## fluorite-type PtSn2 [Fm-3m], -1.2% biaxial strain in the (110) plane
optB88-vdW results
theoretical bandgap: 0.00 eV

## B2AsN [#115], ε_biax = +0.5% in the (001) plane
GGA-PBEsol results
strain energy Es: 0.506 meV atom⁻¹
average in-plane normal stress (+ tensile, − compressive): 2.179 GPa